Calculated properties

Task: estimate the PBEsol ΔSCF on r2SCAN+rVV10 geometries result for a surface O atom (bonded to 3 Zr, and to Hf of the adsorbate; 0.5 Å below the adsorbate-free surface's top heavy atom; one of 2 alike) beside the adsorbed product of the step Hf(NMe2)4 → Hf(NMe2)3* + NMe2* on clean monoclinic ZrO2(-111) surface (adsorbate coverage of 0.75 per nm²) (remark: its lab check passed, but had no case like this; the product may have lower forms).
Answer: E_B(O 1s) (adsorbate-free surface E_vac = 0, calibrated to one experimental line) 535.34 eV and E_B(O 1s) − E_B(substrate O 1s) 0.00 eV

Q: What does HSE06 ΔSCF give for an In atom (bonded to 2 O at 2.07 to 2.10 Å and 2 As at 2.65 to 2.67 Å; 0.5 Å into the In0.5Ga0.5As from the interface) in a stack of Al2O3 on the cation-terminated (001) face of In0.5Ga0.5As (remark: atoms' shifts narrowly missed their lab check; one small model of the interface; the alloy is an ordered stand-in)?
A: The core-level shift (CLS) of In 3d from its mean binding energy at interior sites of the In0.5Ga0.5As is 0.42 eV.

Task: estimate the transition-state theory on PBE0-D3(BJ) result for the gas-phase reaction AsH2Cl → AsH + HCl (remark: not checked against measurements; the products need a change of spin).
Answer: lg(k∞/s⁻¹) at T = 200 °C -10.8, lg(k∞/s⁻¹) at T = 300 °C -6.5 and lg(k∞/s⁻¹) at T = 400 °C -3.4

Task: estimate the r2SCAN result for a Zn atom (bonded to 4 O; 2.32 Å from the defect) at interstitial H (charge -1; as a hydroxyl; nearest metals Zn at 2.3 Å, Ga at 2.5 Å, Zn at 2.6 Å, In at 2.8 Å and Zn at 2.9 Å) in a-InGaZnO (In:Ga:Zn = 4:2:3) (remark: not checked against measurements; a learned potential made the glass; it may ionize in a larger cell; metals trap two of the electrons, and in HSE06 such forms are almost never as stable as charge +1; includes a lasting rearrangement of the glass; without the cell's charged background, about 0.2 eV higher per unit of positive charge; with the core hole its sign may differ).
Answer: initial-state Zn 1s core-level binding energy shift relative to the Zn average in the defect-free film -0.37 eV and initial-state Zn 1s core-level binding energy shift relative to the same atom in the defect-free structure 0.36 eV

Q: What does DD-PBE0 on HSE06 geometries give for interstitial Si in 4H-SiC in P63mc (4H polytype, charge -1, spin 1/2, about C1 symmetry, nucleus: C with 4 Si at 1.87 to 1.92 Å, 2.66 Å from the atom with the most spin) (remark: this charge is never the stable one)?
A: The carbon-13 contact hyperfine coupling is 28.5 MHz, the b(¹³C) (where A∥ = a + 2b) is 3.49 MHz and the net unpaired spin inside the atomic Voronoi polyhedron is 0.045 electrons.

Q: What does ωB97M-V//r2SCAN+rVV10 with a CCSD(T) cluster correction give for the etch step (*O)2SiF2 + HF(g) + H2O(g) → (*O)SiF3 + *OH + H2O(g) (HF breaking the Si-O back bond, with H2O as the proton's relay) on a-SiO2, surface OH number density = 4.1 per nm² (Si site with initial d(Si–F) = 1.58, 1.58 Å and d(Si–O) = 1.59, 1.61 Å, 1.45 nm² supercell) (remark: not checked against measurements; a better way to the gas may need less; one patch of a glass that a learned potential made; one site of one small amorphous model; the reference surface relaxed to a lower form; the surface is metastable, as it has a lower form)?
A: The energy change on desorption of the gaseous product is 0.67 eV.

Task: estimate the transition-state theory on HSE06-D3(BJ)//r2SCAN+rVV10 result for the reaction [C4H10N]H* + Ru(EtCp)2 → [C4H10N]Ru(EtCp)* + EtCpH (Ru(EtCp)2 = bis(ethylcyclopentadienyl)ruthenium) at a full inhibitor layer of butylamine (bound by BuNH2 → C4H11N*; 1.7 per nm²), less one molecule per cell, on amorphous Si3N4 with 4.3 NH2 and 4.3 NH per nm² (1.16 nm² cell, gas at 10 Pa) (remark: not checked against measurements; from a constrained structure, not a true saddle; its edge-sharing tetrahedra may be unusually reactive; one patch of a glass that a learned potential made; the slab has a lower form; with estimated vibrations).
Answer: log10 of the rate constant from the adsorbed state in s⁻¹ at 250 °C -34.6

Q: What does DD-PBE0 on HSE06 geometries give for a Mo interstitial defect in baddeleyite-type HfO2 (charge +2, spin 1, about Ci symmetry, nucleus: Hf with 7 O at 2.05 to 2.30 Å and 1 Mo at 2.56 Å, 2.56 Å from the atom with the most spin, mean of 2 alike) (remark: the ground state is unsure)?
A: The net unpaired spin inside the atomic Voronoi polyhedron is -0.014 electrons.

Q: What does r2SCAN+rVV10 give for a wurtzite GaN(0001) film sandwiched between N-terminated ZrN(111) electrodes under short-circuit conditions (single-domain slab with 8 cation planes, ZrN in the NaCl structure strained to fit it, atomically abrupt interfaces) (remark: not checked against measurements; carriers spilled into the film in r2SCAN+rVV10, so barriers and fields reflect a pinned band edge, not the interface)?
A: The out-of-plane internal field E_int in the film (positive if parallel to the polarization) is 6.4 MV/cm.

Task: estimate the LAK on r2SCAN geometries result for an In atom (bonded to 6 O; 3.43 Å from the defect) at an O vacancy holding two H (charge 0; as two H on metals; the missing O was bonded to 3 Ga; nearest metals Ga at 1.6 Å, Ga at 2.1 Å, Ga at 2.8 Å, Ga at 2.9 Å and Zn at 3.3 Å) in InGaZnO4 quenched into the amorphous state at 3 K ps⁻¹ (remark: such values missed their lab check, which had only other elements; a learned potential made the glass; includes a lasting rearrangement of the glass).
Answer: ¹¹⁵In quadrupole coupling C_Q (eQV_zz/h) -154 MHz

Q: What does r2SCAN give for interstitial O at the coincidence interface of C54 TiSi2(001) with bcc Ta(110) (most stable interstitial site, one solute atom per 1.18 nm², matched at 6:15 surface cells, rotated by 10.7°, Ta strained by 1.6% and 0.2%, with a the shortest axis and c the longest) (remark: not checked against measurements; an idealized interface, with no sites tried inside the Ta)?
A: The segregation energy referenced to an interstitial site in bulk TiSi2 (negative values favor segregation) is -2.82 eV.

Task: estimate the HSE06 on r2SCAN geometries result for an H atom (neighbours Zn at 1.66 Å (which has 3 O), In at 2.07 Å (4 O); nearest O at 2.76 and 2.86 Å) at an O vacancy holding one H (charge +1; as H on metal; the missing O was bonded to 1 In, 1 Ga and 1 Zn; nearest metals Zn at 1.8 Å, In at 2.2 Å, Ga at 2.7 Å, Zn at 3.3 Å and Zn at 3.7 Å) in amorphous In-Ga-Zn oxide (In:Ga:Zn = 1:3:2) (remark: such values missed their lab check, which had only other elements; a learned potential made the glass).
Answer: ²H C_Q 0.057 MHz and EFG tensor asymmetry 0.27